DFT results

| formula | case | method | remark | 200 °C forward rate constant, log10(k/s⁻¹) | 300 °C forward rate constant, log10(k/s⁻¹) | 400 °C forward rate constant, log10(k/s⁻¹) |
|---|---|---|---|---|---|---|
| dissociation of adsorbed CH3CH(CH3)OH into adsorbed CH3CH(CH3)O and H on the Rh(111) surface precovered with 1.9 MeCp ligands per nm² | slab cell with a surface area of 1.57 nm² | harmonic transition-state theory on RPBE//rev-vdW-DF2 | may be too fast, as any rise to the separated fragments isn't counted; the reactant is unbound in this method, so this means little | 5.8 | 7.0 | 7.8 |